Task: estimate the r2SCAN result for the H interstitial at Si3N4/polar Al0.25Ga0.75N interfaces (0.1 Å into the amorphous Si3N4 from interface 2, the N face, (000-1), of Al0.25Ga0.75N against Si3N4, bonded to 1 N at charge +1, bonded to 1 Si at charge -1, Fermi level at the VBM of Al0.25Ga0.75N, against H2 molecules) (remark: one site in one model; the H stays a proton, with its electrons on the stack's own atoms; not checked against measurements).
Answer: E_form(q = 0) 1.48 eV

Task: estimate the ωB97X-D3(BJ) result for gaseous BMe3(NHMe2)⁺ (doublet, cation of: (dimethylamine)trimethylboron).
Answer: largest angle subtended at B by C and N 116 deg

Q: What does r2SCAN give for an O atom (bonded to 3 Ga; 3.61 Å from the defect) at an O vacancy holding one H (charge +1; as H on metal; the missing O was bonded to 1 In and 2 Ga; nearest metals Ga at 2.0 Å, In at 2.1 Å, Ga at 3.0 Å, Ga at 3.1 Å and Ga at 3.6 Å) in amorphous In-Ga-O with In:Ga = 1:5 (remark: not checked against measurements; a learned potential made the glass; without the cell's charged background, about 0.2 eV higher per unit of positive charge; with the core hole its sign may differ)?
A: The ΔE_B(O 1s, initial state) with respect to the pristine-film O average is 0.28 eV and the O 1s BE shift (initial state only, same atom, defective minus pristine) is -0.03 eV.

Task: estimate the r2SCAN result for Al on C's site next to O on C's site in C (Fd-3m) (charge 0, Cs symmetry, atom: the defect's O, with 2 C and 1 Al as neighbours).
Answer: Einstein frequency along the stiffest axis (all other atoms fixed) 895 cm⁻¹, Einstein-oscillator wavenumber ν̃_E for one atom vibrating along its second-stiffest axis in an otherwise rigid lattice 710 cm⁻¹ and ν̃_E (softest axis, all other atoms fixed) 582 cm⁻¹

Task: estimate the RPBE//rev-vdW-DF2 result for the reaction Ru(CH2CHCH2)2(cod)* → Ru(CH2CHCH2)(cod)* + CH2CHCH2* on Ru(0001) precovered with 7.5 O per nm² (1.59 nm² cell, cod: 1,5-cyclooctadiene) (remark: the saddle is mainly another motion than the bond's breaking; the clean surface's value is doubtful).
Answer: TS energy shift, covered minus clean surface, gas-referenced 0.37 eV

Task: estimate the r²SCAN+rVV10 result for the reaction SiH3* → SiH2* + H* (decomposition of an adsorbed fragment; the group's H moves to a surface Si atom that is two bonds from its site) at the two atoms of one dimer (Si-SiH3 and Si-H) on otherwise adsorbate-free Si(001)-2×1 at +3.0% in-plane strain (2.51 nm² cell) (remark: this method missed its lab check on barriers; a bare dimer is flat rather than buckled in some state; a spin crossing wasn't calculated; on this stretched face a flat dimer may be lower).
Answer: ΔE‡ (from the start of the path) 0.86 eV

Task: estimate the r²SCAN ΔSCF on r²SCAN+rVV10 geometries result for a C atom (in a molecule with no bond to the surface; bonded to 3 H and C) of intact adsorbed BuOH on (0001)-oriented β-Si3N4 with surface concentrations of 6.0 × 10¹⁴ NH2/cm² and 6.0 × 10¹⁴ NH/cm² (coverage 0.67 per nm²) (remark: not checked against measurements).
Answer: core-level C 1s binding-energy shift (relative to C bonded to 3 H and C in gaseous BuOH) -1.23 eV, initial-state part of the C 1s shift (relative to C bonded to 3 H and C in gaseous BuOH) -0.20 eV and final-state (screening) part of the C 1s shift (relative to C bonded to 3 H and C in gaseous BuOH) -1.03 eV

Task: estimate the ωB97M-V/SMD//B3LYP-D4 result for the aqueous cleavage of the Ge-O bond of Ge(GeH3)(OH)2-OGeH3 (a cluster model of germanium's native oxide) by F⁻ (3 further explicit waters, etchant at 1 mol/L, associative path) (remark: this method missed its lab check; the change with temperature is unreliable).
Answer: Gibbs free energy barrier at 80 °C (largest rise from the reactants or any preceding minimum) 89.9 kJ/mol and common logarithm of the transition-state theory (TST) rate per bond per second in 1 molar etchant at 80 °C -0.4